At the r2SCAN level, Zn5S4Te (space group R3m) (at 3 GPa) (remark: without LO-TO splitting) shows a highest phonon wavenumber at q = 0 (without LO–TO splitting) of 356 cm⁻¹.